Calculated properties

hexagonal La2O3, yttrium-nitrogen pair (Y_La–N_O), charge 0, spin 1/2, on the O site with 6 La at a mean 2.73 Å, about Cs symmetry, nucleus: La with 6 O at 2.36 to 2.72 Å and 1 N at 2.71 Å, 2.71 Å from the atom with the most spin, mean of 2 alike / r2SCAN on HSE06 geometries (remark: the isotropic part lacks core polarization) / ¹³⁹La isotropic hyperfine coupling constant: 28.9 MHz / anisotropic ¹³⁹La hyperfine coupling constant b (A∥ = a + 2b): 15.7 MHz
zircon-type ZrSiO4, yttrium-lanthanum pair (Y_Zr–La_Zr), charge 0, spin 1, about C1 symmetry, nucleus: La with 8 O at 2.30 to 2.48 Å, part of the defect, 4.85 Å from the atom with the most spin / r2SCAN on HSE06 geometries (remark: the defect's images may have set the spin's place; the isotropic part lacks core polarization) / ¹³⁹La isotropic hyperfine coupling constant: 28.3 MHz / anisotropic ¹³⁹La hyperfine coupling constant b (A∥ = a + 2b): 17.0 MHz
monoclinic ZrO2 (P21/c), Ga on Zr's site next to La on Zr's site, charge -1, spin 1/2, about C1 symmetry, nucleus: La with 7 O at 2.24 to 2.52 Å, part of the defect, 4.44 Å from the atom with the most spin / r2SCAN on HSE06 geometries (remark: this charge is never the stable one; the isotropic part lacks core polarization) / ¹³⁹La isotropic hyperfine coupling constant: 99.7 MHz / anisotropic ¹³⁹La hyperfine coupling constant b (A∥ = a + 2b): 22.7 MHz
HfZrO4 (Pc), La on Hf's site next to Ta on Hf's site, polar orthorhombic phase, Hf and Zr in alternate (001) planes, charge +1, spin 1/2, about C1 symmetry, nucleus: La with 8 O at 2.29 to 2.96 Å, part of the defect, 2.32 Å from the atom with the most spin / r2SCAN on HSE06 geometries (remark: a lower, rearranged state exists; the isotropic part lacks core polarization) / ¹³⁹La isotropic hyperfine coupling constant: 119 MHz / anisotropic ¹³⁹La hyperfine coupling constant b (A∥ = a + 2b): 50.3 MHz
alpha-Al2O3, lanthanum-lanthanum pair (La_Al–La_Al), charge +1, spin 1/2, about C1 symmetry, nucleus: La with 10 O at 2.11 to 3.05 Å, part of the defect, 2.64 Å from the atom with the most spin / DD-PBE0 on HSE06 geometries (remark: the isotropic part lacks core polarization) / ¹³⁹La isotropic hyperfine coupling constant: -31.9 MHz / anisotropic ¹³⁹La hyperfine coupling constant b (A∥ = a + 2b): 4.23 MHz
polar orthorhombic HfO2 (Pca21), zirconium-lanthanum pair (Zr_Hf–La_Hf), charge 0, spin 1/2, about C1 symmetry, nucleus: La with 8 O at 2.29 to 2.97 Å, part of the defect, 2.32 Å from the atom with the most spin / PBEsol on HSE06 geometries (remark: a lower, rearranged state exists; the electron may be partly the host's own; the isotropic part lacks core polarization) / ¹³⁹La isotropic hyperfine coupling constant: 71.7 MHz / anisotropic ¹³⁹La hyperfine coupling constant b (A∥ = a + 2b): 55.0 MHz